Calculated properties

According to PBE0-D3(BJ) on r2SCAN+rVV10 geometries, the reaction Te-O + HF → Te-F + H-O of one molecule with one Te-O bond in amorphous TeO2 (at one 2.13 Å bond picked for a low transition state, with the attacked Te bonded to 4 O, and the leaving O to 2 Te at an angle of 112° to the bond) (remark: the same calculation in r2SCAN+rVV10 missed its lab check on reaction energies; a learned potential made the glass; the molecule splits at another bond first) has a net reaction energy E_rxn (reference: molecule in vacuum and empty glass matrix, negative values favorable) of -0.72 eV.